DFT results

According to r2SCAN+D4, AgPaSe3 in Cmcm, #63 has a cell volume per atom of 24.0 Å³/atom.